SCAN run on ScPtNi₂ in P4/mmm, at 10 GPa finished: calculated band gap = 0.0 eV
PBEsol run on rock-salt InP in Fm-3m finished: bulk modulus = 85 GPa [expt.: bulk modulus = 130 GPa (NaCl, high-pressure phase, extrapolated to zero pressure, ADXD)]
r²SCAN+D3(BJ) run on LuAt₃ in Cmcm finished: formation energy = -1.5 eV per atom
r²SCAN run on RbScO₂ in P6₃/mmc finished: static dielectric constant = 17
r²SCAN run on KNaTiWN₄ in I4̄ finished: hole mass (harmonic mean over directions) = 1.289 m_e, highest zone-centre vibration of the computed cell = 1018 cm⁻¹, energy of mixing from K2TiWN4 and Na2TiWN4 in the I-4 structure = 22.90 meV/atom
r²SCAN run on V4W in I4/m finished: density = 9.344 g/cm³, mean distance to the nearest neighbour = 2.600 Å, lattice constant a = 6.747 Å, lattice constant c = 3.027 Å, mean distance from the V site to its 14 nearest neighbours = 2.788 Å
PBEsol run on Mg₄RhCu in I422, +2.25% [110]/[001] shear strain finished: density of states within about 0.2 eV of the Fermi level = 0.244 states/eV per atom, energy relative to the unstrained cell = 1.082 meV/atom, shear stress = 0.857 GPa
PBEsol run on Cs₂Li₃At₅ in C2/m, ε_biax = +2.4% in the (100) plane finished: calculated band gap = 2.8 eV
r²SCAN run on HfGaAl₂ in Fmmm finished: lattice constant a = 5.491 Å, lattice constant b = 5.497 Å, lattice constant c = 9.015 Å, density = 7.376 g/cm³, mean distance to the nearest neighbour = 2.745 Å, mean distance from Hf to its 12 nearest neighbours = 2.899 Å
PBEsol run on SrBi₂S₆ in P3̄1m, [11̄00] axis strained uniaxially by -1% finished: density of states within about 0.2 eV of the Fermi level = 0.447 states/eV per atom, energy relative to the unstrained cell = 0.170 meV/atom, uniaxial stress, positive in tension = -0.181 GPa
PET-OMAD-S (machine-learned potential) run on CaScSb in P4/nmm finished: elastic constant C44 = 29.29 GPa, Poisson's ratio (Hill average) = 0.233, longitudinal speed of sound in a polycrystal = 4.565 km/s, transverse speed of sound in a polycrystal = 2.695 km/s, elastic Debye temperature = 298.9 K
PBEsol run on CsKSb₂SSe₃ in P1, -2.25% biaxial strain parallel to (001), zero out-of-plane strain finished: energy relative to the unstrained cell = 2.621 meV/atom, mean in-plane stress, positive in tension = -0.545 GPa
PBEsol run on TiTaRu₄Al₂ in P4/mmm (remark: without LO-TO splitting) finished: highest zone-center phonon frequency = 356 cm⁻¹
evGW0@r²SCAN run on HfSnGe₂O₈ in Pmmm finished: calculated band gap = 3.6 eV
MACE-MPA-0+D3(BJ) (machine-learned potential) run on BaCaLaNbO₆ in I4̄ finished: formation energy = -3.2 eV per atom
optPBE-vdW run on TaRh₂ in Cmcm, fixed TaPt₂ cell finished: density of states within about 0.2 eV of the Fermi level = 1.060 states/eV per atom
PBEsol run on Zr₄AuInN₂ in P6̄m2 finished: elastic constant C33 = 271.7 GPa, elastic constant C44 = 64.85 GPa, Poisson's ratio (Hill average) = 0.302, longitudinal speed of sound in a polycrystal = 5.356 km/s, transverse speed of sound in a polycrystal = 2.851 km/s, elastic Debye temperature = 371.9 K
PBEsol run on La₃Al₂ in Immm, fixed La₃In₂ cell finished: lowest optical phonon at the zone centre (negative if imaginary) = -29.99 cm⁻¹
HSE06 run on BiGaO₃ in Cm, ε_biax = +1% in the (001) plane finished: lattice constant a = 5.316 Å, lattice constant b = 5.284 Å, lattice constant c = 4.757 Å, density = 8.136 g/cm³, mean distance to the nearest neighbour = 1.949 Å, shortest distance from Ga to its first shell of neighbours = 1.824 Å
BEEF-vdW run on cubic GaN, ε_biax = +2% in the (110) plane finished: energy relative to the unstrained cell = 10.63 meV/atom, mean in-plane stress, positive in tension = 7.079 GPa
CHGNet 0.3.0 (machine-learned potential) run on CsNdS₂ in P6₃/mmc, ε_biax = -1.5% in the (0001) plane finished: volume = 31 Å³ per atom
HSE12s run on ZrIr₂Pt in P4/mmm finished: volume = 15 Å³ per atom
r²SCAN-L run on WRu2Li in Fm-3m, on the lattice of WRu2Zn finished: density of states within about 0.2 eV of the Fermi level = 0.767 states/eV per atom, mean Fermi velocity = 3.895 10⁵ m/s
PBEsol run on ZrAuGa in F4̄3m, [001] axis strained uniaxially by -0.75% finished: volume = 20 Å³ per atom
HSE06 run on ScZrRuCo in P4mm, ε_biax = -2.4% in the (100) plane (remark: without LO-TO splitting) finished: highest zone-center phonon frequency = 341 cm⁻¹
r²SCAN run on B20 CoSi in P2₁3, [110] axis strained uniaxially by +2.4% finished: lowest optical phonon at the zone centre (negative if imaginary) = 195.4 cm⁻¹
r²SCAN run on Cu2GeS3 in Imm2, -1.5% uniaxial strain along [010] finished: longest distance from Cu to its first shell of neighbours = 2.295 Å, mean transverse strain = 0.428 %
r²SCAN run on GaAl₂P₂As in I4̄m2 finished: lattice constant a = 3.913 Å, lattice constant c = 16.59 Å, density = 3.406 g/cm³, mean distance to the nearest neighbour = 2.386 Å, shortest distance from P to its first shell of neighbours = 2.375 Å, longest distance from P to its first shell of neighbours = 2.379 Å
SCAN run on BeCu₂I₄ in I4̄2m (remark: doubtful: it includes the strain energy of another functional's geometry) finished: formation energy = -0.5 eV per atom
PET-OMat-S (machine-learned potential) run on SrAuP in P6₃/mmc, fixed SrAuAs cell (remark: without LO-TO splitting) finished: highest zone-center phonon frequency = 152 cm⁻¹
PBEsol run on Zr3AgZn2 in P4/mmm finished: density of states within about 0.2 eV of the Fermi level = 0.646 states/eV per atom, shear modulus (Hill average) = 29.73 GPa, Young's modulus (Hill average) = 82.28 GPa, elastic constant C11 = 133.2 GPa, elastic constant C12 = 102.9 GPa, elastic constant C13 = 114.7 GPa
HSEsol run on Cd4ZnS3Se2 in R3m finished: calculated smallest direct gap = 1.676 eV, hole mass (harmonic mean over directions) = 0.391 m_e